Computed values

compound; symmetry; case; functional; remark; result; measured
GaMg6LiO8; #123; neutral O monovacancy (next to 6 Mg), relative to the pure elements, supercell of 32 atoms; r2SCAN meta-GGA; doubtful: it includes the strain energy of another functional's geometry; defect formation energy 7.48 eV; -
FeSc3Y3SbP; #6; -; r2SCAN meta-GGA; -; calculated bandgap energy 0.00 eV; -
NiW; #123; (110)-oriented surface, 11.3 Å thick film; MACE-MPA-0 (machine-learned potential); -; surface energy σ 2.98 J m⁻²; -
Pt2GeSi; #31; -; WC; -; DOS near E_F (about ±0.2 eV) 0.227 states/eV per atom; -
quartz-type germanium oxide; -; (0001)-oriented surface, 7.5 Å thick film; HSE06@PBE; -; calculated E_g^dir 4.849 eV; bulk GeO2 (hexagonal, quartz type, P3121): band gap = 6.6 eV
Ga3InSb4; #215; -; PET-OMat-S (machine-learned potential); -; bulk modulus K 42 GPa; -
Mg3NiF8; P2/m; neutral F vacancy (site 3 of 4), 24-atom cell, from the pure elements; r2SCAN meta-GGA; doubtful: it includes the strain energy of another functional's geometry; defect formation energy 5.48 eV; -
ZnMg4O5; #12; F dopant on an O site (next to 4 Mg and 2 Zn), 6.67% F doping; DFT (PBEsol); -; "unit-cell parameter a 10.03 Å; cell parameter along the b axis 3.008 Å; c-axis length 7.412 Å; average distance from the dopant site to its 6 nearest neighbors 2.242 Å; per-atom volume change ΔV/V_0 2.873 %"; -
boron nitride (BN); #187; atomically thin sheet, thickness of 4 layers; GLLB-SC; -; effective mass of electrons 0.55 m0; -
MoNiP2; #194; (11-20)-oriented surface, 5.0 Å thick film; DFT (PBEsol); -; workfunction 4.88 eV; -
zinc zirconate (ZnZrO3); #161; -; DFT (PBEsol); -; "unit-cell parameter a 5.293 Å; c-axis length 14.36 Å"; -
NiP2; -; (001) film, about 14 Å thick; DFT (PBEsol); -; "unit-cell parameter a 5.396 Å; cell parameter along the b axis 5.396 Å; mean nearest-neighbour distance 2.180 Å; geometric thickness (center to center of the outermost atoms) 11.46 Å"; -
ZrSrO2; #160; (11-20)-oriented surface, 7.3 Å thick film; r2SCAN meta-GGA; -; IP 2.63 eV; -
InAuGe2N4; #82; Zn dopant on an In site, site fraction 1/4; DFT (PBEsol); -; "unit-cell parameter a 4.816 Å; c-axis length 8.784 Å; average distance from the dopant site to its 4 nearest neighbors 2.117 Å; per-atom volume change ΔV/V_0 -1.039 %"; -
AgAlTe2; R-3m; neutral Li interstitial, 28-atom cell; DFT (PBEsol); doubtful; DOS near E_F (about ±0.4 eV) 0.248 states/eV per atom; -
antimony arsenide (SbAs); -; slab cut parallel to the (11-20) plane, ~10 Å thick, outermost Sb replaced by Bi; DFT-LDA; -; "mean nearest-neighbour distance 2.676 Å; geometric thickness (center to center of the outermost atoms) 8.037 Å; shortest interatomic distance between a substituted site and the remainder of the film 2.668 Å"; -
half-Heusler NiScSb; -; (110)-oriented surface, 14.9 Å thick film; r2SCAN meta-GGA; -; calculated E_g^dir 0.251 eV; -
ZnPdZr2; -; slab cut parallel to the (110) plane, ~10 Å thick, outermost Pd replaced by Au; DFT (PBE); -; workfunction 4.29 eV; -
WTiAgNaO6; #146; -; LDA+U; -; atomic volume 11.0 Å^3/atom; -
HfZrSn2S8; C222; -; DFT (PBEsol); -; effective mass of electrons 0.65 m0; -
AgCa; #63; neutral Ag monovacancy, 24-atom simulation cell, Ag-rich chemical potentials; DFT (PBE); doubtful: it includes the strain energy of another functional's geometry; defect formation energy 0.72 eV; -
Si6As5P; -; sheet; PET-OMAD-S (machine-learned potential); -; enthalpy of formation -0.07 eV/atom; -
Ca3MgF8; Pm-3m; -; PW91; doubtful: the cell and its end members may not have kept one structure; energy of mixing ΔE_mix (reference states: CaF2 and MgF2, both in space group Fm-3m) 29.77 meV per atom; -
InTiZrN; #187; (11-20)-oriented surface, 8.0 Å thick film; DFT (PBE); -; "mean nearest-neighbour distance 2.306 Å; film thickness (nucleus to nucleus) 6.746 Å; shortest interatomic distance d_min 1.951 Å"; -
Se7S; #8; -; PBE+D3(BJ); -; atomic volume 22.8 Å^3/atom; -
MoBaS4; #88; (001)-oriented surface, 8.1 Å thick film; PET-OMat-S (machine-learned potential); -; surface energy σ 0.11 J m⁻²; -
TiWSe2Te2; #156; neutral Ti monovacancy, 24 atoms/cell; rev-vdW-DF2; -; "average outward relaxation of the first-neighbor shell around the defect 0.049 Å; max. displacement of host atoms 0.143 Å"; -
Hf2CSn MAX phase; #194; Pb dopant on a Sn site, 12.5% Pb doping; r2SCAN meta-GGA; doubtful; DOS near E_F (about ±0.4 eV) 0.343 states/eV per atom; -
Rh3LuB2; #191; -; WC; -; DOS near E_F (about ±0.4 eV) 0.369 states/eV per atom; -
Al5InAs6; #164; -; MACE-MPA-0 (machine-learned potential); -; enthalpy of formation -0.19 eV/atom; -
GaAlP2; R3m; Cd substituting for Al (site 2 of 2), 1 in 8; HSE06 hybrid DFT; doubtful; "net spin magnetic moment per cell 0.000 μB; maximum local spin moment 0.000 μB"; -
InGaAl2N4; P3m1; Zn substituting for Ga, 1 in 4; DFT (PBE); doubtful; "net spin magnetic moment per cell 0.000 μB; maximum local spin moment 0.000 μB"; -